Calculated properties

formula; space group; system; method; remark; result
Ge2SnN4; Cc; -; DFT-LDA; doubtful; hole mass (harmonic mean over directions) 1.488 m_e
HgIn4S8Zn; F-43m, #216; -; SCAN; -; hole mass (harmonic mean over directions) 1.050 m_e
2H-tungsten ditelluride; P6_3/mmc, #194; two-dimensional crystal, 1L; rVV10; -; hole mass (harmonic mean over directions) 0.420 m_e
yttrium niobate; P2_1, #4; -; DFT (PBEsol); -; "hole mass (harmonic mean over directions) 1.751 m_e; shear modulus (Hill average) 79.57 GPa; Young's modulus (Hill average) 202.5 GPa; Poisson's ratio (Hill average) 0.273; longitudinal speed of sound in a polycrystal 6.630 km/s"
Cu4Zn2HfTiSe8; C2; -; DFT (PBEsol); doubtful; hole mass (harmonic mean over directions) 0.633 m_e
In4SSeTe2; Pm, #6; two-dimensional crystal, 1L; PBE+D3(BJ); doubtful; hole mass (harmonic mean over directions) 0.262 m_e
AuK2ORb; P4/mmm, #123; -; LAK; doubtful; hole mass (harmonic mean over directions) 1.701 m_e
Al5In3Ga4As12; P1; -; DFT (PBE); -; "hole mass (harmonic mean over directions) 0.129 m_e; energy of mixing from In2GaAs3 and Al2GaAs3 in the Cm structure 5.577 meV/atom"
ScIn2AlN4; P2/m; -; mBJ; -; hole mass (harmonic mean over directions) 0.529 m_e
As2SSe2; -; two-dimensional crystal; revTPSS; -; hole mass (harmonic mean over directions) 0.390 m_e
Hf2S4Te2Zr; C2/m, #12; two-dimensional crystal, 2 layers thick; r²SCAN+D3(BJ); -; hole mass (harmonic mean over directions) 0.245 m_e
Cs3F4Rb; Pm-3m, #221; -; AM05; -; hole mass (harmonic mean over directions) 1.754 m_e
AlB2P2As; P3m1; -; DFT (PBE); -; "hole mass (harmonic mean over directions) 0.333 m_e; shear modulus (Hill average) 85.39 GPa; Young's modulus (Hill average) 204.1 GPa; elastic constant C11 226.1 GPa; elastic constant C12 44.89 GPa"
BiSSbTe2; R3m, #160; two-dimensional crystal, 1L; PBE+D3(BJ); -; hole mass (harmonic mean over directions) 0.289 m_e
MoSeTe; P6_3mc, #186; -; DFT-LDA; -; hole mass (harmonic mean over directions) 1.090 m_e
Ga4S2SeTe; Cm, #8; two-dimensional crystal, 1L; rev-vdW-DF2; -; hole mass (harmonic mean over directions) 0.203 m_e
AsB12P; R3m, #160; -; PBEsol+D3(BJ); doubtful; hole mass (harmonic mean over directions) 0.732 m_e
Cl6PbRb2Sn; P4/m, #83; -; DFT (PBEsol); -; hole mass (harmonic mean over directions) 0.207 m_e
Ga2In4SSe5; Cm, #8; -; DFT-LDA; doubtful: the gap is so narrow that the bands may be inverted; hole mass (harmonic mean over directions) 0.096 m_e
GeN8Si3Zn4; P1, #1; -; PBE+D3(BJ); doubtful; hole mass (harmonic mean over directions) 1.372 m_e
Ga2SSe; P6_3mc, #186; two-dimensional crystal, 2 layers thick; DFT-LDA; -; hole mass (harmonic mean over directions) 2.868 m_e
Al2In3P5; Cm, #8; -; TPSS; -; hole mass (harmonic mean over directions) 0.263 m_e
CdGeMgO6Sn; R3, #146; -; PBE+D3(BJ); -; hole mass (harmonic mean over directions) 2.034 m_e
Al3N8Sc3Y2; Pmm2, #25; -; DFT (PBE); -; "hole mass (harmonic mean over directions) 0.392 m_e; highest zone-centre vibration of the computed cell 705.8 cm⁻¹"
WMoS2Te2; Cm; -; r²SCAN+D3(BJ); -; hole mass (harmonic mean over directions) 1.339 m_e
SeTeZn2; P3m1, #156; -; RPBE; -; hole mass (harmonic mean over directions) 0.220 m_e
scheelite-type lead tungstate; -; -; DFT (PBE); -; hole mass (harmonic mean over directions) 1.556 m_e
N4NbO4Ta3; P1, #1; -; r2SCAN meta-GGA; doubtful; hole mass (harmonic mean over directions) 1.237 m_e
K4AgAuAs2; C2/m; -; DFT (PBEsol); -; "hole mass (harmonic mean over directions) 1.573 m_e; shear modulus (Hill average) 11.74 GPa; Young's modulus (Hill average) 30.18 GPa; highest zone-centre vibration of the computed cell 223.7 cm⁻¹"
Lu4AlGa3O12; R3; -; PBE+D3(BJ); -; hole mass (harmonic mean over directions) 2.024 m_e
Cl8HfZr; P2, #3; -; GLLB-SC; doubtful; hole mass (harmonic mean over directions) 2.082 m_e
KNaGa2Te4; I422; -; rev-vdW-DF2; -; hole mass (harmonic mean over directions) 0.523 m_e